Simulation summary

Q: What does hybrid DFT (HSE06) give for an N dangling bond (backed by two Si and one Ga) with Se in place of the N near the interface of Si3N4 on the polar faces of Al0.25Ga0.75N (1.3 Å into the amorphous Si3N4 from interface 1, the metal face, (0001), of Al0.25Ga0.75N against Si3N4) (remark: one site in one model; a metastable level; the defect moves or rebonds away from this site; this method missed its lab check)?
A: The ε(+2/+1) − E<sub>VBM</sub>, Al<sub>0.25</sub>Ga<sub>0.75</sub>N is 1.37 eV.